Calculated properties

With r2SCAN with a full core hole, we obtain for an O atom (neighbours In at 2.05 Å (which has 5 O), In at 2.06 Å (5 O), In at 2.19 Å (6 O)) in amorphous InGaZnO4 (a-InGaZnO4) (non-defective cell, melt-quench realization 4, spectrum broadened by 1 eV, photon energies calibrated using the experimental ZnO peak) (remark: such values missed their lab check; a learned potential made the glass) an onset of the O K-edge absorption (where the cross-section reaches 0.25 Mb) of 531.10 eV, a centroid of the O K-edge absorption (over 528 to 548 eV) of 538.29 eV, a peak energy of the O K-edge absorption (1st of 4 peaks) of 533.3 eV, a peak energy of the O K-edge absorption (2nd of 4 peaks) of 537.6 eV, a peak energy of the O K-edge absorption (3rd of 4 peaks) of 539.3 eV and a peak energy of the O K-edge absorption (4th of 4 peaks) of 544.9 eV.
Calculations on an O atom (neighbours In at 2.06 Å (which has 4 O), Zn at 2.10 Å (4 O), In at 2.19 Å (6 O), In at 2.32 Å (5 O)) in amorphous In-Ga-Zn oxide (In:Ga:Zn = 5:1:6) (defect-free, quenched sample 4, 1 eV broadening, energy scale calibrated to ZnO's measured peak) with LAK with a full core hole on r2SCAN geometries (remark: such values missed their lab check; a learned potential made the glass) yield an onset of the O K-edge absorption (where the cross-section reaches 0.25 Mb) of 530.94 eV, a centroid of the O K-edge absorption (over 528 to 548 eV) of 538.29 eV, a peak energy of the O K-edge absorption (1st of 2 peaks) of 532.9 eV and a peak energy of the O K-edge absorption (2nd of 2 peaks) of 538.3 eV.